r²SCAN gives Co4 Mg1 S8 Zn1 in F-43m (-2% biaxial strain in the (111) plane) an energy relative to the unstrained structure of 9.506 meV atom⁻¹ and an average in-plane normal stress (+ tensile, − compressive) of -4.652 GPa. r²SCAN predicts that Pb4STe3 in R-3m (-3% biaxial strain in the (0001) plane) has an energy relative to the unstrained structure of 12.99 meV atom⁻¹ and an average in-plane normal stress (+ tensile, − compressive) of -2.163 GPa.